{"compound": "monoclinic NiPdZn10", "space_group": "#12", "method": "HISS", "computed energy gap [eV]": 0.00}
{"compound": "cubic MgRuCoSi", "space_group": "#216", "method": "HSE06", "computed energy gap [eV]": 0.00}
{"compound": "monoclinic ReMo2S3Se2Te", "space_group": "#8", "method": "r²SCAN+rVV10", "computed energy gap [eV]": 0.00}
{"compound": "rhombohedral LiAgPb2Br6", "space_group": "#146", "method": "SCAN", "computed energy gap [eV]": 3.20}
{"compound": "montroydite (HgO)", "space_group": "Pnma", "system": "+1% biaxial strain in the (001) plane", "method": "evGW0@r²SCAN", "computed energy gap [eV]": 2.87, "expt.": "unstrained HgO (Pnma): band gap = 2.2 eV"}
{"compound": "trigonal AlBNP", "space_group": "#156", "system": "-0.75% biaxial strain parallel to (0001)", "method": "HSE12s", "computed energy gap [eV]": 1.95}
{"compound": "rhombohedral Ba2NF", "space_group": "#166", "system": "at a pressure of 4 GPa", "method": "evGW0@r²SCAN", "computed energy gap [eV]": 1.82}
{"compound": "tetragonal La2Co2PbSi", "space_group": "#99", "method": "r²SCAN+rVV10", "computed energy gap [eV]": 0.00}